Calculated properties

VTiO4 (No. 14) / DFT-PBE / mass density: 4.372 g/cm^3 / mean distance to the closest neighbouring atom: 1.922 Å
SnHfS4 (P3m1) / PBE+D3(BJ) / mass density: 5.298 g/cm^3 / mean distance to the closest neighbouring atom: 2.558 Å / unit-cell parameter a: 3.633 Å / unit cell dimension c: 23.34 Å / mean Hf-site bond distance (CN = 6): 2.543 Å
TiHf2NbSi4 (Pmmm) / DFT-PBEsol / mass density: 7.971 g/cm^3 / mean distance to the closest neighbouring atom: 2.619 Å / unit-cell parameter a: 3.709 Å / lattice parameter b: 4.539 Å / unit cell dimension c: 7.550 Å / mean Nb-site bond distance (CN = 12): 2.809 Å
MnCd2O4 (No. 69) / DFT-PBEsol / mass density: 7.254 g/cm^3 / mean distance to the closest neighbouring atom: 1.966 Å / unit-cell parameter a: 5.142 Å / lattice parameter b: 5.144 Å / unit cell dimension c: 11.90 Å / mean Cd-site bond distance (CN = 9): 2.525 Å
B2 nickel monoaluminide, (110)-plane biaxial strain: +1.6% / DFT-PBEsol / mass density: 5.939 g/cm^3 / mean distance to the closest neighbouring atom: 2.475 Å / minimum distance from Al to its nearest neighbors: 2.475 Å / longest Al–X distance (X = first-shell neighbor): 2.519 Å / out-of-plane strain normal to (110): -1.084 % [expt.: unstrained NiAl (Pm-3m): density 5.86 g/cm³]
ordered Ba0.5Sr0.5TiO3 (No. 225), (001)-plane biaxial strain: +4.5% / DFT-PBE / mass density: 5.130 g/cm^3 / mean distance to the closest neighbouring atom: 2.180 Å / minimum distance from O to its nearest neighbors: 1.942 Å / longest O–X distance (X = first-shell neighbor): 2.084 Å / out-of-plane strain normal to (001): -2.618 %
LaSbIn2O6 (No. 164) / DFT-PBEsol / mass density: 6.483 g/cm^3 / mean distance to the closest neighbouring atom: 2.167 Å / unit-cell parameter a: 3.742 Å / unit cell dimension c: 12.38 Å / mean Sb-site bond distance (CN = 6): 2.363 Å
ordered NbS0.5Se1.5 (No. 156) / PBE+D3(BJ) / mass density: 6.121 g/cm^3 / mean distance to the closest neighbouring atom: 2.549 Å / unit-cell parameter a: 3.391 Å / unit cell dimension c: 12.39 Å / mean Nb-site bond distance (CN = 6): 2.561 Å
ahrensite (iron(II) orthosilicate) / DFT-PBEsol / mass density: 4.986 g/cm^3 / mean distance to the closest neighbouring atom: 1.783 Å / unit-cell parameter a: 8.158 Å / mean Fe-site bond distance (CN = 6): 2.106 Å [expt.: density 4.848 g/cm³ (γ, spinel type, X-ray density), a = 8.234 Å (γ (spinel), 296 K, X-ray diffraction)]
KCu7O4 (C2/m) / DFT-PBE / mass density: 5.005 g/cm^3 / mean distance to the closest neighbouring atom: 1.924 Å / unit-cell parameter a: 6.478 Å / lattice parameter b: 6.181 Å / unit cell dimension c: 9.163 Å / mean K-site bond distance (CN = 2): 2.569 Å
rock-salt LaTe (Fm-3m) / DFT-PBEsol / mass density: 6.786 g/cm^3 / mean distance to the closest neighbouring atom: 3.195 Å / unit-cell parameter a: 6.389 Å / mean Te-site bond distance (CN = 6): 3.195 Å [expt.: density 6.68 g/cm³ (cubic, theoretical density), a = 6.429 Å (NaCl type)]
ordered Mg0.5Zn0.5O (No. 156), P3m1 ordering, 38% unlike pairs / DFT-PBEsol / mass density: 4.259 g/cm^3 / mean distance to the closest neighbouring atom: 1.973 Å / unit-cell parameter a: 3.265 Å / unit cell dimension c: 20.55 Å
NiHf3Si4 (No. 6) / DFT-PBEsol / mass density: 9.290 g/cm^3 / mean distance to the closest neighbouring atom: 2.467 Å / unit-cell parameter a: 5.080 Å / lattice parameter b: 3.772 Å / unit cell dimension c: 6.709 Å / ∠(a, c) of the conventional cell: 100.8 °
Pt3Co3Fe2 (No. 115) / DFT-PBE / mass density: 13.81 g/cm^3 / mean distance to the closest neighbouring atom: 2.606 Å / unit-cell parameter a: 3.744 Å / unit cell dimension c: 7.492 Å / mean Pt-site bond distance (CN = 12): 2.661 Å
GaCuSeTe (No. 123) / DFT-PBE / mass density: 6.731 g/cm^3 / mean distance to the closest neighbouring atom: 2.739 Å / unit-cell parameter a: 3.874 Å / unit cell dimension c: 5.586 Å / mean Cu-site bond distance (CN = 6): 2.757 Å
HfWN2 (C2/m) / DFT-PBEsol / mass density: 15.08 g/cm^3 / mean distance to the closest neighbouring atom: 2.201 Å / unit-cell parameter a: 12.60 Å / lattice parameter b: 2.956 Å / unit cell dimension c: 7.684 Å / ∠(a, c) of the conventional cell: 115.7 °